Computed values

With rev-vdW-DF2, we obtain for CC(O)O adsorbed on Rh(211) a nearest surface Rh distance from adsorbate C of 1.95 Å, a nearest surface Rh distance from adsorbate O of 2.12 Å, a C-C bond length of the adsorbed species of 1.48 Å and a d_max(C-O) within the adsorbate of 1.38 Å.